Calculated properties

We ran LDA on cubic perovskite calcium hafnate (Pm-3m, #221) (at 3 GPa) and found that its computed smallest valence-to-conduction band gap at the same k-point is 3.758 eV.

We ran r2SCAN on ordered Sn0.5Ge1.5SiN4 (Pm, #6) (+3% biaxial strain in the (001) plane) and found that its computed smallest valence-to-conduction band gap at the same k-point is 2.459 eV.

When SnMgO2 (P4mm, #99) is calculated with rev-vdW-DF2, the computed smallest valence-to-conduction band gap at the same k-point is 2.061 eV.

When GaBPAs (R3m) is calculated with PBEsol+D3(BJ), the computed smallest valence-to-conduction band gap at the same k-point is 1.174 eV.